Calculated properties

Calculations on PmCrWO6 [P-31c] with r2SCAN+U shifted to the HSE06 gap (remark: 4f levels left out) yield a photon energy hν at the 1 per micron onset of direct absorption of 3.92 eV, a calculated blueshift of the absorption onset from the bandgap of 0.24 eV, a photon energy hν at the 10 per micron onset of direct absorption of 4.00 eV, an α_direct at λ = 589 nm of 0.00 per μm and an ideal PCE at 0.5 μm absorber thickness (direct transitions only) of 0.1 %. Calculations on BaCo₂(AsO₄)₂ [R-3, #148] with r2SCAN+U shifted to the HSE06 gap yield a photon energy hν at the 1 per micron onset of direct absorption of 4.21 eV, a calculated blueshift of the absorption onset from the bandgap of 0.42 eV, a photon energy hν at the 10 per micron onset of direct absorption of 5.70 eV, an α_direct at λ = 589 nm of 0.00 per μm and an ideal PCE at 0.5 μm absorber thickness (direct transitions only) of 0.0 %.